{"formula": "3C-SiC", "sg": "F-43m", "case": "(110) surface, 6.2 Å film, hydrogen-capped", "xc": "DFT-LDA", "electron affinity [eV]": 2.64}
{"formula": "ZnGa2Se4", "sg": "I-4", "case": "Ge substituting for Ga (site 2 of 2), under +3% of biaxial strain in the (001) plane, 10% Ge", "lab value": "undoped ZnGa2Se4 (defect chalcopyrite, I-4): band gap 2.2 eV (298 K, approximate)", "xc": "HSE", "calculated widest gap near the Fermi level [eV]": 1.165, "calculated gap between filled and empty levels [eV]": 0.296, "net spin moment of the cell [μB]": 1, "largest spin moment on one atom [μB]": 0.118}
{"formula": "La4O9Y2", "sg": "P-1", "xc": "GGA-PBEsol", "lattice constant a [Å]": 3.854, "lattice constant b [Å]": 7.040, "lattice constant c [Å]": 8.927}
{"formula": "AgKTe", "sg": "P4/nmm", "xc": "r²SCAN+D4", "calculated band gap [eV]": 1.33}